{"formula": "AlGaN2", "sg": "R3m", "case": "R3m order with 50% unlike pairs", "xc": "DFT (PBEsol)", "energy relative to the R3m order with 38% unlike pairs [meV/atom]": -0.527}